DFT results

Task: estimate the DFT-r2SCAN result for ordered AgGaS0.5Te1.5 (#5).
Answer: cell volume per atom 28.1 Å3/atom

Q: What does DFT (LDA) give for a S substitutional on P (next to 1 B) in Ga2B3P5 (#44) (1 of 15 replaced)?
A: The theoretical E_gap (HOMO-LUMO) is 0.000 eV.

Q: What does DFT-HSE06 give for Au4InSi (#2)?
A: The mean density of states in a window of roughly ±0.4 eV centred on EF is 0.272 states/eV per atom.

Q: What does DFT-r2SCAN give for the (10-11) facet of YScO3 (#148) (film 18.2 angstroms in thickness)?
A: The surface energy per unit area is 1.82 J/m².

Q: What does optPBE-vdW give for Al2BAs3 (#44)?
A: The E_form is -0.25 eV atom⁻¹.

Q: What does DFT-r2SCAN give for an Al substitutional on Zn in CaZn2Ga3 (#191) (1 of 12 replaced)?
A: The substitution energy E_sub is 0.25 eV.

Q: What does DFT-HSE06 give for the (110) facet of HfZrMoIr (#216) (film 9.2 angstroms in thickness)?
A: The E_vac − EF is 4.19 eV.

Task: estimate the BEEF-vdW result for an I substitutional on Te in ordered Cd0.5Zn0.5Se0.75Te0.25 (#5) (1 of 4 replaced).
Answer: substitution energy E_sub 0.51 eV

Task: estimate the DFT-r2SCAN result for a neutral Ni vacancy in Fe5Co2Ni (I4/mmm) (32-atom cell).
Answer: mean density of states in a window of roughly ±0.4 eV centred on EF 0.502 states/eV per atom, spin polarization around the Fermi energy -46.29 %, total magnetic moment per cell 73.09 μ_B and maximum local spin moment 2.959 μ_B

Task: estimate the HISS result for the (101) surface of Ti2Ge (I4/mcm) (11.7 Å film).
Answer: E_vac − EF 3.60 eV

Q: What does DFT-PBEsol give for Re substituting for Sn in Au5Sn (R32) (1 in 4) (remark: doubtful)?
A: The substitution energy E_sub is 2.97 eV.

Q: What does DFT-HSE06 give for the (100) facet of FePt2Ni (#119) (film 5.6 angstroms in thickness)?
A: The theoretical energy gap is 0.00 eV.

Task: estimate the r2SCAN+SOC result for a Zn substitutional on Al in CoGa4Al (#140) (1 of 4 replaced).
Answer: mean density of states in a window of roughly ±0.4 eV centred on EF 0.406 states/eV per atom

Task: estimate the DFT-r2SCAN result for Ba2CPNBr2 (#8).
Answer: mean shortest distance from N to any other atom 1.208 Å

Task: estimate the PET-MAD-S 1.6+D3(BJ) (machine-learned potential) result for K2SBr6 (#225).
Answer: Poisson's ratio (Hill) 0.292, longitudinal wave speed cL in a polycrystal 2.870 km s⁻¹, transverse sound velocity vt of the polycrystalline aggregate 1.557 km s⁻¹ and θD^el 167.4 K

Q: What does DFT-HSE06 give for Zr4TiZn (P4/mmm)?
A: The mean density of states in a window of roughly ±0.2 eV centred on EF is 0.943 states/eV per atom.

Q: What does r2SCAN+SOC give for the (010) surface of InGaSb2 (Pmn21) (18.0 Å film) (remark: doubtful: it includes the strain energy of another functional's geometry)?
A: The surface energy per unit area is 0.47 J/m².

Q: What does DFT-HSE06 give for the (110) facet of PdCrO4 (#109) (film 8.9 angstroms in thickness)?
A: The maximum local spin moment is 1.850 μ_B.

Q: What does HSEsol give for the (110) facet of TiTa2NbC4 (#99) (film 8.8 angstroms in thickness) (remark: doubtful)?
A: The E_vac − EF is 3.59 eV.

Task: estimate the DFT-HSE06 result for the (100) surface of NbPtPd4 (Cmmm) (7.8 Å film).
Answer: mean density of states in a window of roughly ±0.2 eV centred on EF 0.382 states/eV per atom

Q: What does DFT-HSE06 give for a Pd substitutional on Pt (next to 12 Pt) in Pt7Sn (#225) (1 of 28 replaced)?
A: The substitution energy E_sub is -0.09 eV.

Q: What does OFR2 give for Hf3In5 (#65) (remark: doubtful: it includes the strain energy of another functional's geometry)?
A: The E_form is -0.18 eV atom⁻¹.

Task: estimate the MACE-MPA-0 (machine-learned potential) result for MnFePd2Ni4 (#6).
Answer: E_form -0.10 eV atom⁻¹

Task: estimate the DFT-r2SCAN result for the (110) facet of Y2CoAg (#123) (film 7.1 angstroms in thickness).
Answer: magnetic moment 0.13 μB/atom

Q: What does MACE-MPA-0 (machine-learned potential) give for a S substitutional on P in B2PAs (#8) (+1.2% equibiaxial strain in (10-10) ∥ cubic {211}, replacing 1 in every 9)?
A: The substitution energy E_sub is 0.75 eV.

Q: What does DFT-PBEsol give for a (100)-oriented film of Fe7Ni3 (around 13 Å thick, {110} surface in the parent cubic setting)?
A: The a-axis lattice constant is 3.452 Å, the lattice constant b is 4.980 Å, the mean nearest-neighbour distance is 2.434 Å and the height difference Δz between the highest and lowest atoms is 11.31 Å.

Q: What does DFT-r2SCAN give for the (100) surface of Ag4TeO5 (I4/m) (12.4 Å film)?
A: The E_vac − EF is 6.34 eV.

Q: What does DFT-r2SCAN give for Ti2MnIr2CuGa2 (#115)?
A: The mean density of states in a window of roughly ±0.4 eV centred on EF is 0.338 states/eV per atom.

Q: What does DFT-PBEsol give for Sn substituting for Ta in D022 TaPd3 (I4/mmm) (11.1% Sn)?
A: The mean density of states in a window of roughly ±0.4 eV centred on EF is 0.393 states/eV per atom.

Q: What does DFT-r2SCAN give for the (101) facet of HfSb2 (#140) (film 9.0 angstroms in thickness)?
A: The surface energy per unit area is 0.71 J/m².

Task: estimate the DFT-PBEsol result for the (001) surface of EuGa (C2/m) (10.5 Å film).
Answer: magnetic moment 3.50 μB/atom

Task: estimate the r2SCAN+rVV10 result for ordered Sn0.875Ge0.125O (#99).
Answer: theoretical E_gap (HOMO-LUMO) 0.166 eV